monoclinic hafnium dioxide, scandium substituting for hafnium paired with niobium substituting for hafnium, charge -1, spin 1/2, about C1 symmetry, nucleus: Hf with 7 O at 2.02 to 2.26 Å, 3.39 Å from the atom with the most spin / DD-PBE0 on HSE06 geometries (remark: hardly checked against measurements for such a metal; the isotropic part lacks core polarization) / isotropic ¹⁷⁷Hf hyperfine coupling a: 25.4 MHz / axial ¹⁷⁷Hf hyperfine coupling b (A∥ = a + 2b): 0.55 MHz